Simulation summary

- baddeleyite (ZrO2), fluorine-on-oxygen substitution complexed with an oxygen vacancy defect, charge 0, spin 1/2, on the O site with 4 Zr at a mean 2.21 Å and the O site with 3 Zr at a mean 2.09 Å, about C1 symmetry, nucleus: Zr with 7 O at 2.04 to 2.29 Å, 5.81 Å from the atom with the most spin: r2SCAN on HSE06 geometries (remark: hardly checked against measurements for such a metal; the orbital term is left out, and may be large; the isotropic part lacks core polarization; in a test radical the isotropic part was over 25% off the all-electron value) Zr-91 spin-dipolar hyperfine constant A_dip (A∥ = A_iso + 2A_dip) 0.53 MHz